{"formula": "Na₂CuPdBr₆", "sg": "P2₁/c", "xc": "r2SCAN+U+rVV10", "mean Bader charge (Na) [e]": 0.88, "mean Bader charge (Cu) [e]": 0.65, "mean Bader charge (Pd) [e]": 0.63, "mean Bader charge (Br) [e]": -0.51}
{"formula": "CeNiSn₂", "sg": "Cmcm", "case": "119Sn Mössbauer parameters", "xc": "DFT-r2SCAN", "mean isomer shift against CaSnO3 or SnO2 [mm/s]": 1.78}